Simulation summary

SevenNet-0 (machine-learned potential) run on Li₂VGaO₄ [#10] finished: bulk modulus = 106 GPa
DFT-PBEsol run on NbFeSb [F-43m] finished: bulk modulus = 184 GPa
SevenNet-0 (machine-learned potential) run on ordered InGa₀.₅Al₀.₅S₃ [#187] finished: bulk modulus = 72 GPa
GFN1-xTB (tight binding) run on In₇P₅As₂ [#5], ordered, space group C2, 48% unlike pairs finished: bulk modulus = 63 GPa
DFT-PBEsol run on ordered Mg₀.₅Zn₀.₅O [#187] finished: bulk modulus = 144 GPa
PET-MAD-S 1.6 (machine-learned potential) run on ordered Ba₀.₅Sr₀.₅F₂ [#123] finished: bulk modulus = 66 GPa
PET-MAD-S 1.6+D3(BJ) (machine-learned potential) run on cubic cesium tin tribromide [#221] finished: bulk modulus = 23 GPa
PET-OMat-S (machine-learned potential) run on AuCuIn₄ [#97] finished: bulk modulus = 61 GPa